Computed values

Q: What does LDA give for MgHg3Se2Te2 [Cmm2]?
A: The volume is 30.0 Å³ per atom.

Q: What does PET-OMat-S (machine-learned potential) give for Pt2Ni3IrAl6 [#38]?
A: The ΔH_f is -0.79 eV per atom.

Q: What does OFR2 give for Nb11Ta [#65] (at 6 GPa)?
A: The mean density of states in a window of roughly ±0.4 eV centred on E_F is 1.389 states/eV per atom.

Task: estimate the r²SCAN result for Ni2AgCu2Al5 [#12] (-1.2% biaxial strain in the (010) plane) (remark: doubtful).
Answer: E_strain 3.439 meV/atom

Q: What does r²SCAN give for RaCr2Bi2 [#139] (at 0.5 GPa)?
A: The volume is 29.9 Å³ per atom.

Task: estimate the PET-OMat-S (machine-learned potential) result for Pb3Si4C3 [R3m].
Answer: ΔH_f 0.75 eV per atom

Q: What does r2SCAN+D4 give for Ba2Au6AlTl5 [#6]?
A: The volume is 25.1 Å³ per atom.

Task: estimate the HSE06 result for LaNi [#194].
Answer: volume 23.3 Å³ per atom

Task: estimate the LDA result for plutonium hexaboride [#123].
Answer: magnetic moment per atom 0.00 μ_B/atom

Task: estimate the PBEsol result for RbGdSeS [#10].
Answer: Rb-site bond length averaged over the 6 nearest neighbours 3.355 angstrom

Q: What does HSE06 give for iron antimonate [#109] (+2.4% biaxial strain in the (001) plane)?
A: The calculated direct band gap is 2.925 eV, the E_strain is 12.83 meV/atom and the average of the two in-plane principal stresses (tension taken as positive) is 7.449 GPa.

Q: What does MACE-MPA-0 (machine-learned potential) give for Ru4NiAl3 [P4/mmm]?
A: The elastic constant C44 is 124.4 GPa, the highest phonon frequency at q = 0 for the cell used in the calculation is 286.8 cm-1, the ν_VRH is 0.272, the isotropic aggregate V_P is 6.401 km/s, the isotropic aggregate V_S is 3.582 km/s and the elastic-constant Debye temperature T_D is 501.4 K.

Q: What does vdW-DF2 give for Ca2TeF2 [P-3m1] (-1.5% biaxial strain in the (11-20) plane)?
A: The volume is 21.8 Å³ per atom.

Q: What does r²SCAN give for SrPtH4 [#71] (+2.25% shear strain between [001] and [100])?
A: The calculated E_gap is 2.01 eV.

Task: estimate the PET-OMat-S (machine-learned potential) result for Si2HfVN4 [#160].
Answer: ΔH_f -0.67 eV per atom

Task: estimate the BEEF-vdW result for CoRuAl [I4mm].
Answer: volume 12.9 Å³ per atom